First-principles data

Within rev-vdW-DF2, a bilayer of SnSSe (Se-Sn-S from the bottom) on ZrSe2 midway between AbC AcB and AbC BaC stacking (sites lettered from the bottom, anions in capitals, strained to a common lattice) (remark: not checked against measurements; sensitive to the choice of valence shells) is found to have an energy measured from that of the AbC AcB stacking sequence of 24.47 meV per unit cell and a d_int (distance between the layers' facing atomic planes) of 3.145 Å.